Computed values

## wurtzite BeO [P6<sub>3</sub>mc, hexagonal], H-B pair (H<sub>i</sub>–B<sub>Be</sub>), q = -2
DFT (r2SCAN) results
Bader charge of one Be atom 2.6 Å from the defect center: 1.72 e
Be Bader charge averaged over 2 atoms located 2.7 Å from the center of the defect: 1.72 e
Bader charge of one O atom 2.8 Å from the defect center: -1.72 e
Be Bader charge averaged over 2 atoms located 2.8 Å from the center of the defect: 1.72 e
Bader charge of one Be atom 3.0 Å from the defect center: 1.72 e
Bader charge of one O atom 3.1 Å from the defect center: -1.73 e